DFT-LDA run on HfPtSe2Te2, sheet, -1.5% biaxial strain in its plane (remark: doubtful) finished: work function = 4.84 eV
HSE run on Fe2AsCl, freestanding sheet (remark: doubtful: this k-mesh is coarse for a metal) finished: work function = 5.20 eV
GGA-PBE run on Hf2SSe2Te, sheet, -0.8% biaxial strain in its plane (remark: doubtful) finished: work function = 4.88 eV
r²SCAN run on HfSnS2Se2, sheet, +3% uniaxial strain in its plane, at right angles to a shortest lattice vector (remark: doubtful) finished: work function = 6.11 eV
LAK run on Nb4SiS4, freestanding sheet finished: work function = 5.54 eV
GGA-PBEsol run on MoSnNb2S8, freestanding sheet, uniaxial ε = +0.8% along the shortest lattice translation finished: work function = 5.98 eV
GGA-PBE run on SnSeTe, freestanding sheet, at the lattice parameters of MoSeTe (remark: doubtful) finished: work function = 5.42 eV
r²SCAN run on TiHfSe2Te2, freestanding sheet, -2% in-plane biaxial strain (remark: doubtful) finished: work function = 5.00 eV
GGA-PBE run on AuSb, freestanding sheet, at the lattice parameters of InSb finished: work function = 4.00 eV
GGA-PBE run on TiCl3, freestanding sheet finished: work function = 5.18 eV
GGA-PBE run on ReMoSe4, freestanding sheet, +2% in-plane biaxial strain finished: work function = 4.29 eV
GGA-PBE run on WNbSe4, freestanding sheet finished: work function = 5.40 eV
r²SCAN run on ReSSe, freestanding sheet, at the lattice parameters of WSSe (remark: doubtful) finished: work function = 3.94 eV
GGA-PBEsol run on SnZrSe4, freestanding sheet, +2% in-plane biaxial strain finished: work function = 5.99 eV
GGA-PBEsol run on ZrMoS4, sheet, +0.5% biaxial strain in its plane finished: work function = 6.15 eV
r²SCAN run on ReMoTe4, freestanding sheet finished: work function = 4.49 eV
PBE+U run on AgF2, freestanding sheet finished: work function = 6.98 eV
optB88-vdW run on TiHfTe4, freestanding sheet (remark: doubtful) finished: work function = 4.96 eV
SCAN run on SnGeBi4Se8, freestanding sheet, +1.2% in-plane biaxial strain (remark: doubtful: the k-mesh, or the interpolation on it, may be too coarse) finished: work function = 5.81 eV
DFT-LDA run on PdNb2S6, sheet finished: work function = 5.90 eV
RPBE run on SbVSe4, freestanding sheet finished: work function = 5.34 eV
rSCAN run on ReWS2Se2, freestanding sheet (remark: doubtful) finished: work function = 4.73 eV
GGA-PBE run on CrSe2, freestanding sheet, uniaxial strain of +4% in the sheet plane, transverse to the shortest primitive vector, no Poisson relaxation finished: work function = 5.64 eV
GGA-PBE run on VTe2, sheet, +0.75% uniaxial strain in its plane, at right angles to a shortest lattice vector finished: work function = 4.58 eV
PBE+D3(BJ) run on GaAs, sheet (remark: doubtful) finished: work function = 5.10 eV
GGA-PBEsol run on NbFeSe4, freestanding sheet finished: work function = 4.74 eV
GGA-PBEsol run on GaBiSe2Te, freestanding sheet, at the lattice parameters of BiSbSe2Te finished: work function = 5.77 eV
GGA-PBE run on Cu3GeSe4, sheet, on the lattice of Sn3GeSe4 (remark: doubtful) finished: work function = 5.55 eV
GGA-PBE run on WSe2, sheet, +2.4% biaxial strain in its plane finished: work function = 5.11 eV
DFT-LDA run on VS2, freestanding sheet finished: work function = 6.23 eV
DFT-LDA run on BiAgPCl, freestanding sheet, -1% in-plane biaxial strain (remark: doubtful) finished: work function = 3.95 eV
DFT-LDA run on SnTiS3Se, freestanding sheet, +3% in-plane biaxial strain finished: work function = 6.25 eV